Crystal  Space group  Case  Functional  Remark  Result  measured
Ti2Nb4Ni9 intermetallic  P-1  -  r²SCAN  -  atomic volume 13.1 Å3/atom  -
manganese bismuth oxide MnBi2O6  P-31m  -  GGA-PBEsol  not the ground state  bulk modulus K 160 GPa  -
titanium niobium gallium arsenide TiNbGa2As2  P4mm  lattice fixed to that of TiNbSi2As2  GGA-PBEsol  -  second-order elastic constant C33 259.3 GPa; second-order elastic constant C44 64.25 GPa; VRH Poisson's ratio 0.296; aggregate compressional wave velocity V_P 5.953 km s⁻¹; S-wave velocity of the polycrystalline material 3.203 km s⁻¹; Debye temperature (elastic) 426.3 K  -
MgZn3STe3  Amm2  +1% [100] uniaxial strain  PET-OMat-S (machine-learned potential)  -  strain energy E_s 0.448 meV/atom; tension-positive uniaxial stress 0.504 GPa  -
Ti2Mo2C3N  R-3m  lattice fixed to that of Ti2Cr2C3N  r²SCAN  -  mean density of states in a window of roughly ±0.2 eV centred on E_F 0.278 states/eV per atom  -
Fe5CoMn6 intermetallic  Immm  -  GGA-PBEsol  doubtful  mean density of states in a window of roughly ±0.4 eV centred on E_F 1.208 states/eV per atom; DOS spin polarization near E_F 23.91 %; maximum local spin moment 1.349 μB  -
Co5NiCu4  P3m1  -  optB88-vdW  -  mean density of states in a window of roughly ±0.2 eV centred on E_F 0.921 states/eV per atom; DOS spin polarization near E_F -62.22 %; maximum local spin moment 1.571 μB  -
barium strontium thallium sulfide BaSrTl4S4  P2/m  -  LDA  -  calculated lowest direct band-gap energy E_dir 1.384 eV  -
cadmium mercury zinc telluride CdHg2ZnTe4  R3m  -  PET-MAD-S 1.6 (machine-learned potential)  without LO-TO splitting  ω_max(Γ) 181 cm^-1  -
Gd2PtAl4Si2  I4/mmm  -  PET-OMat-S (machine-learned potential)  -  atomic volume 19.3 Å3/atom  -
CS2  P42/mnm  +1.5% biaxial strain in the (001) plane  vdW-DF  -  strain energy E_s 0.346 meV/atom; average in-plane stress (tensile positive) 0.122 GPa  -
MgC2  P42/mnm  +0.75% biaxial strain in the (110) plane  r2SCAN50  -  calculated VBM–CBM gap 6.56 eV  -
TaTiIr10  Pmmm  +1% biaxial strain in the (001) plane  r²SCAN  -  distance from titanium to the furthest atom in its first coordination sphere 2.766 Å; ε_⊥ (normal to the (001) plane) -0.878 %  -
nickel tin silicide Ni4SnSi3  Cmm2  -  WC  doubtful: it includes the strain energy of another functional's geometry  E_form -0.30 eV/atom  -
sodium gold arsenide Na5AuAs2  R-3m  -  GGA-PBEsol  -  density ρ 4.137 g/cm^3; ⟨d_NN⟩ 2.826 Å; cell parameter a 5.027 Å; c 25.40 Å; Na-site bond distance averaged over the first neighbor shell 3.273 Å  -
Pt5Au intermetallic  P4/mmm  -  r2SCAN+rVV10  doubtful: it includes the strain energy of another functional's geometry  E_form 0.02 eV/atom  -
TiPtSn intermetallic  P63/mmc  lattice fixed to that of TiPtAl  LDA  -  calculated VBM–CBM gap 0.00 eV  -
thallium bismuth chloride TlBiCl6  R-3m  -  PET-OMat-S (machine-learned potential)  without LO-TO splitting  ω_max(Γ) 277 cm^-1  -
MgZrCu4 intermetallic  F-43m  -  PET-OMAD-S (machine-learned potential)  -  atomic volume 14.1 Å3/atom  -
sodium copper carbide NaCuC2  P4/mmm  -  r²SCAN  -  electron effective mass m* 0.34 mₑ  -
V6CrGe  P-3  -  PET-OMat-S (machine-learned potential)  -  bulk modulus K 186 GPa  -
Ta3AgAu  Cm  -  PET-OMAD-S (machine-learned potential)  -  E_form -0.03 eV/atom  -
In3Ga3P2As4  P3m1  -  PET-MAD-S 1.6 (machine-learned potential)  -  E_form -0.39 eV/atom  -
trititanium aluminide  P63/mmc  +1.2% biaxial strain parallel to (10-10)  LDA (VWN)  -  calculated VBM–CBM gap 0.00 eV  unstrained Ti3Al (P63/mmc): band gap 0 eV (metallic, no gap)
Cd4ZnS5  I-4m2  -  r²SCAN  -  electron effective mass m* 0.16 mₑ  -
Cu2ZnCdGa2S6  P1  +2.4% biaxial strain parallel to (001)  HSE  -  calculated lowest direct band-gap energy E_dir 1.537 eV; m_h* (harmonic average over directions) 0.545 mₑ; average in-plane stress (tensile positive) 3.287 GPa  -
BiSbSe3  C2/m  -  SG4  without LO-TO splitting  ω_max(Γ) 188 cm^-1  -
VTe3  Cmcm  at 0.5 GPa  LDA  -  mean density of states in a window of roughly ±0.2 eV centred on E_F 0.505 states/eV per atom  -
TaCu3 intermetallic  Fm-3m  -  GGA-PBEsol  -  calculated VBM–CBM gap 0.00 eV  -
NbW  P4/nmm  -  PET-OMAD-S (machine-learned potential)  -  energy relative to the Fd-3m ordering 15.90 meV/atom  -
GaAl3BP5  R3m  -  r²SCAN  -  m_h* (harmonic average over directions) 0.314 mₑ  -
Sr4PBr5  C2/m  -  PET-MAD-S 1.6 (machine-learned potential)  without LO-TO splitting  ω_max(Γ) 245 cm^-1  -